[vdW-DF2] TaCl5 on the bare nickel (111) surface, coverage 1.20 per nm², intact: shortest bond from adsorbate Ta to surface Ni = 2.41 Å